At the PBEsol on rescaled r2SCAN geometries level, a freestanding NW (wire axis ∥ [100], D = 0.44 nm) of TaC (space group Fm3̄m, no. 225) (6 atoms per unit cell, composition Ta₃C₃) (remark: this method missed its lab check on elements' work functions) shows an electron work function of 3.92 eV.
At the RPBE on rescaled r2SCAN geometries level, a freestanding NW (wire axis ∥ [100], D = 0.87 nm) of Ru₂Si (space group Pnma, no. 62) (24 atoms per unit cell, composition Ru₁₆Si₈) (remark: this method missed its lab check on elements' work functions; partly reconstructed from the ideal cut) shows an electron work function of 4.45 eV.
At the rev-vdW-DF2//r2SCAN+rVV10 level, initially bare Ag(111), after adsorbing 10.4 F per nm² (0.86 nm² cell) (remark: a rebuilt layer, which a real surface needn't reach; r2SCAN+rVV10 missed its lab check on level shifts) shows an E_vac − EF of 6.42 eV and a Δφ vs. the unmodified surface of 1.68 eV.
At the RPBE//r2SCAN+rVV10 level, initially bare Rh(100), after adsorbing 0.9 N per nm² (1.15 nm² cell) (remark: r2SCAN+rVV10 missed its lab check on level shifts) shows an E_vac − EF of 4.97 eV and a Δφ vs. the unmodified surface of 0.04 eV.
At the rev-vdW-DF2//r2SCAN+rVV10 level, the clean Ru(101̄0) surface after uptake of 13.1 Cl atoms/nm² (0.92 nm² slab cell) (remark: a rebuilt layer, which a real surface needn't reach; r2SCAN+rVV10 missed its lab check on level shifts; r2SCAN+rVV10's magnetism here may be an artefact) shows an E_vac − EF of 6.37 eV and a Δφ vs. the unmodified surface of 1.35 eV.
At the rev-vdW-DF2 level, an adlayer of atomic Ru on Al/Ru-terminated RuAl(110) (1.01 nm² cell) (remark: lies above a mixture of thinner and denser layers in rev-vdW-DF2) shows a WF at 3.9 per nm² of 4.76 eV, a Δq_Bader per adsorbate (mean, negative for electron gain) at 3.9 nm⁻² of -0.30 e, a WF at 9.9 per nm² of 4.93 eV, a Δq_Bader per adsorbate (mean, negative for electron gain) at 9.9 nm⁻² of -0.29 e, a WF at 11.8 per nm² of 5.11 eV and a Δq_Bader per adsorbate (mean, negative for electron gain) at 11.8 nm⁻² of -0.31 e.
At the rev-vdW-DF2 level, H/Ni₂Al₃(101̄1) adlayer system with atomic H on the Al termination (slab cell with a surface area of 1.21 nm²) shows a WF at 0.8 per nm² of 4.05 eV, a Δq_Bader per adsorbate (mean, negative for electron gain) at 0.8 nm⁻² of -0.72 e, a WF at 4.1 per nm² of 4.92 eV, a Δq_Bader per adsorbate (mean, negative for electron gain) at 4.1 nm⁻² of -0.70 e, a WF at 10.8 per nm² of 4.69 eV and a Δq_Bader per adsorbate (mean, negative for electron gain) at 10.8 nm⁻² of -0.79 e.
According to rev-vdW-DF2, an adlayer of SiCl on Si/Ti-terminated Ti5Si3(0001) (1.44 nm² cell) has a WF at 8.3 per nm² of 5.59 eV, a Δq_Bader per adsorbate (mean, negative for electron gain) at 8.3 nm⁻² of -0.43 e, a WF at 10.4 per nm² of 5.51 eV and a Δq_Bader per adsorbate (mean, negative for electron gain) at 10.4 nm⁻² of -0.26 e.
According to RPBE//r2SCAN+rVV10, (0001)-oriented cobalt with a clean surface (0.63 nm² slab cell) has an E_vac − EF of 4.83 eV.
At the RPBE//r2SCAN+rVV10 level, the clean Ir(100) surface after uptake of 10.2 O atoms/nm² (1.18 nm² slab cell) (remark: a rebuilt layer, which a real surface needn't reach; r2SCAN+rVV10 missed its lab check on level shifts) shows an E_vac − EF of 6.16 eV and a Δφ vs. the unmodified surface of 0.76 eV.
According to PBEsol on rescaled r2SCAN geometries, a freestanding NW (wire axis ∥ [001], D = 0.63 nm) of Pt₂Si (space group I4/mmm, no. 139) (12 atoms per unit cell, composition Pt₈Si₄) (remark: this method missed its lab check on elements' work functions) has an electron work function of 5.08 eV.
According to rev-vdW-DF2//r2SCAN+rVV10, initially bare Au(100), after adsorbing 0.7 I per nm² (1.34 nm² cell) (remark: r2SCAN+rVV10 missed its lab check on level shifts) has an E_vac − EF of 5.30 eV and a Δφ vs. the unmodified surface of -0.01 eV.
According to RPBE on rescaled r2SCAN geometries, a freestanding NW (wire axis ∥ [21̄1̄0], D = 1.86 nm) of WC (space group P6̄m2, no. 187) (76 atoms per unit cell, composition W₃₈C₃₈) (remark: this method missed its lab check on elements' work functions) has an electron work function of 4.64 eV.
At the DFT (r2SCAN) level, a freestanding NW (wire axis ∥ [110], D = 0.48 nm) of Al₃Hf (space group I4/mmm, no. 139) (D022, Al₄Hf₂ per repeat unit, i.e. 6 atoms) (remark: this method missed its lab check on elements' work functions; partly reconstructed from the ideal cut; magnetic here, unlike the bulk, perhaps spuriously) shows an electron work function of 4.03 eV.
According to rev-vdW-DF2//r2SCAN+rVV10, the clean Nb(110) surface after uptake of 6.5 O atoms/nm² (0.92 nm² slab cell) (remark: r2SCAN+rVV10 missed its lab check on level shifts) has an E_vac − EF of 4.39 eV and a Δφ vs. the unmodified surface of -0.33 eV.
At the DFT (r2SCAN) level, a free-standing 1.22 nm diameter [0001] nanowire of Cu2Al3 (space group P-3m1) (40 atoms per repeat, as Al24Cu16) (remark: this method missed its lab check on elements' work functions) shows an electron work function of 4.50 eV.
At the DFT (r2SCAN) level, a freestanding NW (wire axis ∥ [110], D = 0.43 nm) of HfN (space group Fm3̄m, no. 225) (4 atoms per unit cell, composition Hf₂N₂) (remark: this method missed its lab check on elements' work functions; magnetic here, unlike the bulk, perhaps spuriously; counted from a Fermi level inside its gap) shows an electron work function of 3.87 eV.
At the r2SCAN+rVV10 level, the clean Mo(211) surface after uptake of 2.1 Br atoms/nm² (0.97 nm² slab cell) (remark: its electronic state is in doubt; r2SCAN+rVV10's magnetism here may be an artefact; this method missed its lab check on level shifts) shows an E_vac − EF of 4.47 eV and a Δφ vs. the unmodified surface of 0.27 eV.
According to RPBE//r2SCAN+rVV10, the clean Al(100) surface after uptake of 18.9 N atoms/nm² (1.27 nm² slab cell) (remark: a rebuilt layer, which a real surface needn't reach; r2SCAN+rVV10 missed its lab check on level shifts) has an E_vac − EF of 3.07 eV and a Δφ vs. the unmodified surface of -1.17 eV.
According to RPBE on rescaled r2SCAN geometries, a freestanding NW (wire axis ∥ [100], D = 1.01 nm) of TiAl (space group P4/mmm, no. 123) (Miller indices of the 4-atom cell, 20 atoms per periodic unit, composition Al₁₀Ti₁₀) (remark: this method missed its lab check on elements' work functions) has an electron work function of 3.46 eV.
At the rev-vdW-DF2//r2SCAN+rVV10 level, the (2×1) O/W(110) surface (1/2 ML O in 3-fold hollows) with an additional 10.6 adsorbed F per nm² (1.13 nm² slab cell) (remark: a rebuilt layer, which a real surface needn't reach; r2SCAN+rVV10 missed its lab check on level shifts) shows an E_vac − EF of 6.16 eV and a Δφ vs. the unmodified surface of 0.89 eV.
At the PBEsol on rescaled r2SCAN geometries level, a self-supporting film (orientation (001), thickness 0.71 nm) of Os₂Al₃ (space group I4/mmm, no. 139) (5 atomic planes, both surfaces ending in Al 1.26 Å above the adjacent Os plane as cut) (remark: this method missed its lab check on elements' work functions) shows an electron work function of 3.38 eV.
At the RPBE on rescaled r2SCAN geometries level, a self-supporting film (orientation (0001), thickness 1.1 nm) of NbSi₂ (space group P6₂22, no. 180) (5-layer slab) (remark: this method missed its lab check on elements' work functions) shows an electron work function of 3.96 eV.
At the RPBE on rescaled r2SCAN geometries level, a self-supporting film (orientation (0001), thickness 3.11 nm) of Pt₂Al₃ (space group P3̄m1, no. 164) (30 atomic planes, both surfaces ending in Al 0.97 Å above the adjacent Pt plane as cut) (remark: this method missed its lab check on elements' work functions) shows an electron work function of 4.16 eV.
According to RPBE on rescaled r2SCAN geometries, a self-supporting film (orientation (001), thickness 0.57 nm) of TaP (space group I4₁md, no. 109) (4 atomic planes, different top and bottom terminations (top: Ta), ordered array of 9 N adatoms per nm² on the upper surface) (remark: this method missed its lab check on elements' work functions) has an electron work function W, mean of the top and bottom sides of 5.96 eV.
According to DFT (r2SCAN), a free-standing 0.82 nm diameter [0001] nanowire of Al3Ir (space group P63/mmc) (27 atoms per repeat, as Al20Ir7) (remark: this method missed its lab check on elements' work functions; partly reconstructed from the ideal cut) has an electron work function of 4.36 eV.
At the PBEsol on rescaled r2SCAN geometries level, a self-supporting film (orientation (110), thickness 1.44 nm) of RuSi (space group Pm3̄m, no. 221) (7-layer slab) (remark: this method missed its lab check on elements' work functions) shows an electron work function of 5.04 eV.
At the RPBE on rescaled r2SCAN geometries level, a self-supporting film (orientation (100), thickness 0.56 nm) of PdSi (space group Pnma, no. 62) (8 atomic planes, both surfaces ending in Si 0.97 Å above the adjacent Pd plane as cut) (remark: this method missed its lab check on elements' work functions) shows an electron work function of 4.80 eV.
At the rev-vdW-DF2//r2SCAN+rVV10 level, bare TaN(100) in the cubic structure following hydrogen adsorption, 15.6 × 10¹⁴ cm⁻² H added (0.77 nm² slab cell) (remark: a rebuilt layer, which a real surface needn't reach; r2SCAN+rVV10's magnetism here may be an artefact; the slab may be too thin; the starting surface has a lower form) shows an E_vac − EF of 4.90 eV and a Δφ vs. the unmodified surface of 1.39 eV.
According to DFT (r2SCAN), a freestanding NW (wire axis ∥ [100], D = 0.47 nm) of OsSi (space group Pm3̄m, no. 221) (4 atoms per unit cell, composition Os₂Si₂) (remark: this method missed its lab check on elements' work functions; magnetic here, unlike the bulk, perhaps spuriously) has an electron work function of 4.43 eV.
At the PBEsol on rescaled r2SCAN geometries level, a free-standing 0.23 nm thick (0001) film of Ti (space group P63/mmc) (1 atomic layer) (remark: this method missed its lab check on elements' work functions) shows an electron work function of 4.15 eV.
At the RPBE on rescaled r2SCAN geometries level, a free-standing 2 nm diameter [110] nanowire of WSi2 (space group I4/mmm) (106 atoms per repeat, as W36Si70) (remark: this method missed its lab check on elements' work functions) shows an electron work function of 4.31 eV.